Simulation summary

Ga on Ti's site in Ti(SeO3)2 (space group P21/c) (in the growth that favours it most) was studied in r²SCAN with HSE06 band edges, where its defect formation energy at the valence band maximum (q = +1) equals 1.29 eV, its defect formation energy at the valence band maximum (q = 0) equals 1.37 eV and its defect formation energy at the valence band maximum (q = -1) equals 2.27 eV. Within HSE06, FeTeO$_3$F(001) (space group P2$_1$/c) (outermost layer F, subsurface FeO, from the bulk band edges) is found to have an ionization potential (IP) of 9.18 eV.